Calculated properties

Crystal; System; Functional; Remark; Result
O interstitial near the amorphous HfO2/amorphous In3GaZn2O8 interface; d = 1.0 Å from interface 1 (a-HfO2 side), Hf_2O_1Zn_1 neighbour shell at q = +2, Hf_1In_1Zn_1 at q = -2; TASK; "one site in one model; a metastable level in HSE06; the glass itself may hold the carrier; the same calculation in HSE06 missed its lab check"; trap energy ET − EV for the -1/-2 transition, with respect to the a-In3GaZn2O8 valence band 0.33 eV
substitutional zinc (Zn_Al) near the interface in an amorphous Al2O3-on-In3GaZn2O8 stack, both layers amorphous; 5.2 Å from interface 1 in a-Al2O3, coordinated by 5 O; r2SCAN; "one site in one model; the glass itself may hold the carrier; the same calculation in HSE06 missed its lab check"; trap energy ET − EV for the 0/-1 transition, with respect to the a-In3GaZn2O8 valence band 0.21 eV